DFT results

TlFe2S2 [No. 139], (100) surface, 7.3 Å film / HSE06 hybrid DFT (remark: doubtful: it includes the strain energy of another functional's geometry) / surface energy γ: 0.82 J/m²